Computed values

Compound; Case; Method; Remark; Rh 3d5/2 core-level binding energy relative to EF (calibrated against one experimental peak) [eV]; EB(Rh 3d5/2) − EB(substrate Rh 3d5/2) [eV]
bare Rh(111) surface; "surface Rh atom (bonded to H and 9 Rh, and to Si of the adsorbate; 0.1 Å above the adsorbate-free surface's top heavy atom) beside intact adsorbed SiH(NMe2)3, coverage 1.01 per nm²"; RPBE ΔSCF on r²SCAN+rVV10 geometries; "its lab check passed, but had no case like this; partly dissociated, with a bond stretched by over 18%; at best metastable, as a reacted form is lower"; 307.16; -0.06